formula  functional  remark  D(0 K) [eV]
the gas-phase dissociation NiCp⁻ → Ni + Cp⁻  ωB97M-V//ωB97X-D3(BJ)  not checked against measurements; a ground state's spin is unsure  1.76
gas-phase dissociation GaMeCl2⁺ → GaMeCl + Cl⁺  ωB97M-V//ωB97X-D3(BJ)  not checked against measurements  7.05